Calculated properties

Within hybrid DFT (HSE06), the Hᵢ-V_W complex in 2H-tungsten disulfide (P6₃/mmc, #194) (2H polytype, at the measured lattice, charge 0, Cs symmetry, local vibrational mode: the highest of 3, mainly a stretch of S-H) is found to have a harmonic frequency of 2612 cm⁻¹. C2H4 adsorbed on Al-terminated D023-ZrAl3(110) was studied in rev-vdW-DF2 (remark: this method missed its lab check), where its energy of adsorption (negative = exothermic) equals -1.03 eV and its ΔE_form (ref. CH₄(g) and H₂(g)) equals 1.32 eV.